We ran DFT (r2SCAN) on Zr<sub>2</sub>GeN (P6<sub>3</sub>/mmc) and found that its shear modulus is 81 GPa and its Young's modulus is 209 GPa. When cubic perovskite RbNiF<sub>3</sub> is calculated with r²SCAN+U, the shear modulus is 47 GPa and the Young's modulus is 120 GPa. We ran r²SCAN+rVV10 on PbCu<sub>2</sub>CdTe<sub>3</sub>Se (Cm) and found that its shear modulus is 16 GPa and its Young's modulus is 44 GPa. When Cu2ZrIn (Fm-3m) is calculated with DFT (r2SCAN), the shear modulus is 56 GPa and the Young's modulus is 148 GPa.